Ni4GeSi3 (Pmm2) / DFT (LDA) (remark: doubtful: it includes the strain energy of another functional's geometry) / E<sub>f</sub> -0.5 eV per atom
rock-salt zirconium(III) nitride(1 1 0) surface, film 9.7 angstroms in thickness / DFT (PBEsol) / WF 2.8 eV [experiment: ZrN (Fm-3m): work function 3.9 eV]
ZrSSe, two-dimensional crystal / DFT (PBE) / electron affinity 5.1 eV
AuCuSn<sub>2</sub>(0 1 0) surface (Imm2), film 10.5 angstroms in thickness / DFT (PBEsol) / surface energy 1.2 J m⁻²